## monoclinic HgCs2I4 in P2_1, No. 4, Br_{I} (site 3 of 4), 1-in-16 replacement
HSE06 results
theoretical largest E_g near the Fermi energy: 2.994 eV
theoretical electronic gap between occupied and empty levels: 2.994 eV

## tetragonal In3ZnBa in I4mm, No. 107, (100) slab, thickness t = 9.4 Å
PET-OMat-S (machine-learned potential) results
surface energy: 0.51 J m⁻²